First-principles data

When perovskite SrTiO3 with 2 substitutional Y_Sr and 1 V_Sr in 4 formula units (unstressed, most stable arrangement identified, Pm space group, pseudo-cubic notation with a ≤ b ≤ c) is calculated with r2SCAN+rVV10 (remark: not checked against measurements; omits the quantum motion that keeps real SrTiO3 non-polar; includes local shifts around the defects), the mean polar displacement of Ti along a is 0.042 Å, the mean polar displacement of Ti along b is 0.142 Å and the mean polar displacement of Ti along c is 0.000 Å.
We ran PBEsol on rutile TiO2 with 1 Y for Ti and 1 Ta for Ti in 16 formula units (lowest arrangement found, stress-free, space group Cm, the ideal rutile cell's axes a ≤ b) (remark: not checked against measurements; the rutile cell can't hold a distortion that may lower it; functionals disagree on how polar it is; undoped rutile TiO2 comes out much too soft; includes local shifts around the defects) and found that its mean polar displacement of Ti along a is 0.001 Å, its mean polar displacement of Ti along b is 0.001 Å, its mean polar displacement of Ti along c is 0.076 Å and its ionic polarization from formal charges is 13.8 μC/cm².